r2SCAN predicts that triclinic Mg<sub>2</sub>B<sub>2</sub>O<sub>5</sub> has a crystallographic density D<sub>x</sub> of 2.92 g/cm³, a formation energy with respect to competing phases of -17 meV/atom and a cohesive energy per atom of 6.18 eV atom⁻¹. In experiments on Mg2B2O5 (P-1), the density is 2.92 g/cm³ (triclinic). r2SCAN, at 300 K with vibrations predicts that β-Ge3N4 (P63/m) has a phonon-corrected volume V at room temperature from the r2SCAN meta-GGA of 12.41 Å³/atom. Boltzmann equation in r2SCAN, with Ga's mass set to 27 gives ordered LaGa<sub>0.5</sub>Al<sub>0.5</sub>O<sub>3</sub> (R-3) (temperature: 300, mass of: Ga, mass: 27.0) a r2SCAN Boltzmann-transport lattice thermal conductivity κ<sub>lat</sub> at room temperature, averaged over x, y and z, with the mass of one element artificially changed of 5.35 W m⁻¹ K⁻¹, a largest eigenvalue of κ<sub>lat</sub> (r2SCAN, phonon BTE, T = 300 K, one element's mass altered) of 6.37 W m⁻¹ K⁻¹, a lattice thermal conductivity along the least conductive direction at room temperature (BTE, r2SCAN, one element's atomic mass modified) of 4.84 W m⁻¹ K⁻¹, a lattice thermal conductivity anisotropy κ<sub>max</sub>/κ<sub>min</sub> at room temperature with one element's mass changed (BTE, r2SCAN) of 1.32, an isotopically pure average lattice thermal conductivity at room temperature (r2SCAN, BTE, one element's mass changed) of 5.36 W m⁻¹ K⁻¹ and an average frequency-normalised phonon broadening at room temperature from Boltzmann transport in r2SCAN with a modified mass for one element of 2.74 %. HSE06 predicts that α-GeS has a HSE06 Fermi surface complexity factor for electrons of 2, a m<sub>e</sub>* (HSE06, lightest direction) of 0.17 m_0, an effective mass m* of electrons along the axis of largest mass from the HSE06 hybrid functional of 0.34 m_0, a min[E<sub>CB2</sub>(k) − E<sub>CB1</sub>(k)] for k near the CBM (HSE06) of 0.00 eV, an assured Fermi surface complexity factor for electrons from HSE06 of 2 and an assured m*<sub>DOS</sub>,e (HSE06) of 0.35 m_0. r2SCAN0 gives RbYHf<sub>2</sub>O<sub>6</sub> (P2/m) a net magnetization of 0.00 Bohr magnetons per atom. r2SCAN gives a MgIn<sub>2</sub>SiP<sub>4</sub>(103) slab (I-42m) an E<sub>surf</sub> of 0.92 J m⁻². r2SCAN+U predicts that CaCo<sub>3</sub>Ti<sub>4</sub>O<sub>12</sub> (Im-3) has an average volume per atom of 10.3 Å³/atom. r2SCAN gives La<sub>2</sub>Rh<sub>5</sub>PdB<sub>4</sub> (Pmmm) a formation enthalpy of -0.68 eV atom⁻¹. r2SCAN predicts that Li<sub>3</sub>MgGeP<sub>3</sub> (P2<sub>1</sub>/m) (treated as non-magnetic) has a crystallographic density D<sub>x</sub> of 2.35 g/cm³ and a cohesive energy per atom of 3.15 eV atom⁻¹. the bands' velocities (r2SCAN, with PBEsol's spin-orbit correction) predicts that Lu<sub>4</sub>SiSe<sub>3</sub> (I4/mmm) (spin-orbit: if heavy) has a r2SCAN plasma frequency of 4.61 eV. HSEsol gives HgAs<sub>2</sub> (Pna2<sub>1</sub>) a calculated band-gap energy of 0.92 eV. r2SCAN+rVV10 gives Ag2HgZn2 (R-3m) a net magnetization of 0.00 Bohr magnetons per atom. r2SCAN+rVV10 predicts that InW<sub>2</sub>O<sub>6</sub> (Fm-3m) has an average volume per atom of 12.9 Å³/atom. DD-r2SCANH with spin-orbit coupling predicts that CdGa<sub>2</sub>SnN<sub>4</sub> (Pmn2<sub>1</sub>) has a calculated band-gap energy of 1.78 eV. r2SCAN, harmonic predicts that MgZn2-type ScTc<sub>2</sub> has a lowest optical phonon frequency ω<sub>opt</sub>(Γ) in r2SCAN (< 0 if imaginary) of 93 cm⁻¹, a highest Γ-point phonon frequency without LO-TO splitting (r2SCAN) of 302 cm⁻¹, a r2SCAN frequency of the softest cell-doubling mode (imaginary shown as negative) of 32 cm⁻¹, a largest imaginary phonon frequency (r2SCAN, given as negative, 0 if none) of 0 cm⁻¹, a highest r2SCAN phonon frequency of 302 cm⁻¹ and a r²SCAN mean phonon frequency of 171 cm⁻¹. r2SCAN+rVV10 predicts that Bi<sub>3</sub>Sb<sub>6</sub>Te (R3m) has a formation enthalpy of 0.04 eV atom⁻¹. r2SCAN+U gives CuBe4O4F (R-3m) a calculated band-gap energy of 3.27 eV. r2SCAN+rVV10 predicts that BiInSe<sub>2</sub> (R-3m) has a K<sub>0</sub> of 40 GPa. r2SCAN gives SrWSiN<sub>4</sub> (Pca2<sub>1</sub>) an average volume per atom of 16.1 Å³/atom. r2SCAN predicts that a Ta<sub>2</sub>Nb<sub>4</sub>PtAl(121) slab (Pmmm) has an E<sub>surf</sub> of 2.40 J m⁻². r2SCAN+rVV10 predicts that a cristobalite-like GeSe<sub>2</sub>(100) slab (I-42d) has an E<sub>surf</sub> of 0.49 J m⁻². r2SCAN+rVV10 gives Ba<sub>2</sub>Ga<sub>2</sub>GeP<sub>2</sub>N<sub>8</sub> (Pmn2<sub>1</sub>) a net magnetization of 0.00 Bohr magnetons per atom. r2SCAN gives the (100) surface of Ca3WN3 (Cmcm) an E<sub>surf</sub> of 0.96 J m⁻². r2SCAN+D4 predicts that Y<sub>5</sub>ZrN<sub>4</sub>F<sub>4</sub> (P2/m) has an average volume per atom of 13.7 Å³/atom.